Computed values

Calculations on a single O atom inserted into amorphous TiB₂ (in one cell, at the highest saddle of the easiest endless path, with nearby atoms B 1.45, Ti 1.95, Ti 2.06, Ti 2.43 Å away, without zero-point energy) with PBEsol on rescaled r²SCAN geometries (remark: not checked against measurements; the glass itself settled at a saddle, which makes this unsure; an unconverged hop may be higher; a lower path may have been missed; for H in metallic glasses such barriers are mostly above the measured ones; a learned potential made the glass) yield an Ea per atom for permeation from triplet O₂(g) of 0.66 eV.
With RPBE on rescaled r²SCAN geometries, we obtain for a single C atom inserted into amorphous Al₆₀Ti₄₀ (in one cell, at the highest saddle of the easiest endless path, with nearby atoms Al 1.99, Ti 2.01, Ti 2.02, Al 2.03 Å away, without zero-point energy) (remark: not checked against measurements; for H in metallic glasses such barriers are mostly above the measured ones; a learned potential made the glass) an apparent activation energy of permeation per atom, diamond reference of 0.80 eV and a diffusion energy barrier of 1.76 eV.
With RPBE on rescaled r²SCAN geometries, we obtain for an extra O atom in amorphous Pd80Si20 (in one cell, at the highest saddle of the easiest endless path, with nearby atoms Si 1.73, Si 1.96, Pd 2.24, Pd 2.26, Pd 2.32 Å away, without zero-point energy) (remark: not checked against measurements; for H in metallic glasses such barriers are mostly above the measured ones; a learned potential made the glass) an Ea per atom for permeation from triplet O₂(g) of 0.70 eV and a diffusion energy barrier of 1.20 eV.
With PBEsol on rescaled r²SCAN geometries, we obtain for a single O atom inserted into amorphous Ti₄₂C₁₇N₄₁ (mean over cells, without zero-point energy) (remark: not checked against measurements; an unconverged hop may be higher; a cell of the glass isn't fully settled; the settled glass's own saddles weren't calculated, which makes the barrier unsure; for H in metallic glasses such barriers are mostly above the measured ones; a learned potential made the glass) an Ea per atom for permeation from triplet O₂(g) of -0.61 eV.
Calculations on an extra O atom in amorphous Ti60Ni40 (in one cell, at the highest saddle of the easiest endless path, with nearby atoms Ti 1.90, Ni 1.97, Ti 1.99, Ti 2.07 Å away, without zero-point energy) with RPBE on rescaled r²SCAN geometries (remark: not checked against measurements; for H in metallic glasses such barriers are mostly above the measured ones; a learned potential made the glass) yield an Ea per atom for permeation from triplet O₂(g) of -2.89 eV and a diffusion energy barrier of 2.13 eV.